Calculated properties

cubic SrPb3 intermetallic [Pm-3m, no. 221], r2SCAN-optimized geometry
functional: HSE06 + Boltzmann transport with a constant mean free path
remark: the same calculation in r2SCAN missed its lab check; the lattice has imaginary phonons at 295 K in one or more functionals
apparent carrier density from the size of the mean Hall coefficient at 295 K: 0.231 ×10²² cm⁻³
Hall mobility at 295 K per nm of mean free path: 10.9 cm²/(V s)

aqueous oxidation of the Si-Si bond of SiH2(OH)-SiH2BH3⁻ (a cluster model of boron-doped silicon) by H2O2, stepwise oxidation mechanism, 3 additional explicit waters, etchant concentration 1 mol/L
functional: DLPNO-CCSD(T)/CBS//B3LYP-D4 plus ωB97M-V/SMD solvation
remark: this method missed its lab check; the change with temperature is unreliable
log10 of the Eyring rate per bond in s⁻¹ (80 °C, 1 mol/L of etchant): -6.6

clean InP(110) surface, reaction As (adatom) + P (top layer) → As (top layer) + P (adatom) (incorporation of an adatom), in-plane supercell area of 1.47 nm²
functional: HSE06-D3(BJ)//r2SCAN+rVV10
remark: its k-points omit Γ, so the gap may be too wide
calculated gap of the thin slab with its surface states (with As as an adatom): 1.48 eV
highest occupied level of the slab (with As as an adatom, relative to vacuum): -5.64 eV
lowest unoccupied level of the slab (with As as an adatom, relative to vacuum): -4.16 eV
calculated gap of the thin slab with its surface states (with As in the top layer, and the P atom that it displaced as an adatom nearby): 1.39 eV
highest occupied level of the slab (with As in the top layer, and the P atom that it displaced as an adatom nearby, relative to vacuum): -5.62 eV
lowest unoccupied level of the slab (with As in the top layer, and the P atom that it displaced as an adatom nearby, relative to vacuum): -4.23 eV

aqueous [Zn(NO3)2(H2O)4] complex, octahedral, singlet, ligand bound by 2 O; ligand, in any protonation state: nitrate
functional: ωB97M-V/SMD//B3LYP-D4 with no outer waters
intrinsic atomic orbital charge on Zn: 1.57 e
mean intrinsic atomic orbital charge per NO3 ligand: -0.86 e
mean intrinsic atomic orbital charge per water ligand: 0.04 e
intrinsic atomic orbital charge on the most positive H: 0.435 e

rhodium incorporated at one Si lattice site 3.1 Å beneath the Si-terminated (111) surface of TiSi2 (C54), crystal axes a, b, c in order of increasing length
functional: r2SCAN+rVV10 on rescaled rev-vdW-DF2 geometries
remark: the same calculation in rev-vdW-DF2 missed its lab check on pure metals; the clean surface is partly reconstructed
substitution energy (Rh taken from solid Rh, Si returned to solid Si): 0.14 eV
segregation energy (from the like site 4.4 Å deep, negative if this site is favored): -0.34 eV

one Cl atom replacing one O atom in a-InGaZnO4 at a reduced density of 5.53 g/cm³, for E_F at the conduction band minimum and ½Cl2 and ½O2 reservoirs, at the oxygen site formerly bound to gallium at 1.81 and 1.90 Å and indium at 2.14 Å
functional: HSE06 (relaxed in HSE06)
remark: a learned potential made the glass; not checked against measurements; one site in one model
formation energy (charge +1): 1.67 eV

reaction Ti(C6H6)* → Ti(cyclo[CCHCHCHCHCH])* + H* on Si-terminated TiSi(210) (axes b < c < a)
functional: r2SCAN+rVV10//rev-vdW-DF2
remark: the same calculation in rev-vdW-DF2 missed its lab check; the barrier may be too low, as DFT didn't follow the whole path
activation barrier from the adsorbed reactant: 1.14 eV

Ga2O3 in the amorphous state, O atom (neighbours Ga at 1.82 Å (which has 5 O), Ga at 1.84 Å (4 O), Ga at 1.89 Å (4 O); 3.07 Å from the defect) at an O vacancy (charge +2; the missing O was bonded to 3 Ga; nearest metals Ga at 2.2 Å, Ga at 2.4 Å, Ga at 2.7 Å, Ga at 3.4 Å and Ga at 3.5 Å), 1 eV line broadening, absolute energy scale set by the measured peak of ZnO
functional: LAK with a full core hole on r2SCAN geometries
remark: such values missed their lab check; a learned potential made the glass
onset of the O K-edge absorption (where the cross-section reaches 0.25 Mb): 533.18 eV
centroid of the O K-edge absorption (over 528 to 548 eV): 538.86 eV
peak energy of the O K-edge absorption (1st of 2 peaks): 535.1 eV
peak energy of the O K-edge absorption (2nd of 2 peaks): 537.0 eV

unsupported (100) thin film of polar orthorhombic HfO2 (space group Pmn21) with a thickness of 7 metal-atom layers, indexed with a = 3.4 Å, b = 5.1 Å, c = 3.8 Å, no adsorbates
functional: one-shot HSE06 on r2SCAN+rVV10 orbitals and geometries
remark: not checked against measurements; it may have no barrier to the lower form; only metastable
surface energy (mean of both faces): 1.85 J/m²
energy relative to the bulk monoclinic (P21/c) phase: 775.9 meV per cation

the transition state of the gas-phase reaction CH3C(O)OH + SiH(NH2)3 → H2 + Si(NH2)3(OC(O)(CH3)), singlet path; second reactant: a molecular model of a hydride on nitride; surface modeled: silicon nitride
functional: ωB97X-D3(BJ)
magnitude of the imaginary frequency: 140 cm-1
total Hirshfeld charge on the first reactant's atoms: 0.15 e

hexagonal TaN (tantalum nitride) [P-6m2, no. 187], WC prototype, isotropic in-plane tensile strain in (0001), out-of-plane dimension relaxed
functional: DFT (r2SCAN)
mean in-plane true stress (at 0.8% biaxial strain): 6.50 GPa
mean in-plane true stress (at 2% biaxial strain): 15.5 GPa
mean in-plane true stress (at 4% biaxial strain): 28.5 GPa
mean in-plane true stress (at 6% biaxial strain): 39.2 GPa
mean in-plane true stress (at 8% biaxial strain): 47.9 GPa
mean in-plane true stress (at 10% biaxial strain): 54.8 GPa

AlN (aluminum nitride), (H_i + Zn_Al) complex, most stable configuration of each charge state
functional: DFT (r2SCAN)
remark: not checked against measurements
relaxation volume (charge 0): 8.1 Å³
slope of the formation energy with tensile biaxial strain in the (001) plane (charge 0): -111 meV/%
slope of the formation energy with tensile strain under uniaxial stress along [100] (charge 0): -39 meV/%